* TaMoC2 (P-6m2), neutral Ta vacancy, 36-atom cell, from the pure elements: PET-MAD-S 1.6 (machine-learned potential) formation energy 4.87 eV